crystal	method	remark	BDE_298 [kJ mol⁻¹]	reaction Gibbs energy, Δ_rG, at T = 298 K and p = 1 bar [kJ mol⁻¹]	reaction Gibbs energy, Δ_rG, at T = 500 K and p = 1 bar [kJ mol⁻¹]	reaction Gibbs energy, Δ_rG, at T = 700 K and p = 1 bar [kJ mol⁻¹]
gas-phase reaction SnH3(NEt2) → SnH3 + NEt2	ωB97M-V//PBE0-D3(BJ)	not checked against measurements	245.2	195	161	128